DFT results

compound  symmetry  functional  tuned SR EXX fraction [%]  spread Ω of the Wannier function used in the optimal tuning [Å²]
ordered MgTe<sub>0.25</sub>Se<sub>0.75</sub>  P-43m  an optimally tuned hybrid (PBE-based)  44.5  2.73